DFT results

Compound	Space group	Case	Theory	Density of states within about 0.4 eV of the Fermi level [states/eV per atom]
CaYPt₂	P4/mmm, No. 123	neutral calcium on the yttrium site, 32-atom supercell	r2SCAN+SOC	0.404